Sr3GeO (Pnma, No. 62) was studied in PBE0, where its formation energy equals -1.49 eV/atom.
PtAs (P21/c) was studied in r2SCAN, where its formation energy equals -0.38 eV/atom.
Mg2RuSi (P6_3/mmc, No. 194) was studied in r2SCAN+rVV10, where its formation energy equals -0.33 eV/atom.
Within r2SCAN, MgFeGaO4 (P4_122, No. 91) is found to have a formation energy of -2.21 eV/atom.
Within r2SCAN, TaBe2B2 (I4/mmm, No. 139) is found to have a formation energy of -0.42 eV/atom.
Within r2SCAN, HfCu4Be (R3m) is found to have a formation energy of -0.18 eV/atom.
Within PBEsol, Ni3ZnC (Pm-3m) is found to have a formation energy of -0.09 eV/atom.
Mg3ZnS4 (P-43m, No. 215) was studied in r2SCAN+rVV10, where its formation energy equals -1.46 eV/atom.
Within optB86b-vdW, Y4P3 (R-3m, No. 166) is found to have a formation energy of -1.47 eV/atom.
Within r2SCAN, Zr8O2N3 (C2/m, No. 12) is found to have a formation energy of -1.80 eV/atom.
Within r2SCAN, TaGa (Cmmm, No. 65) is found to have a formation energy of -0.17 eV/atom.
Within HSE06, rock-salt NiO is found to have a formation energy of -1.48 eV/atom. Experimentally, NiO (Fm-3m) has a formation enthalpy of -244 kJ/mol, or -1.26 eV/atom (298 K).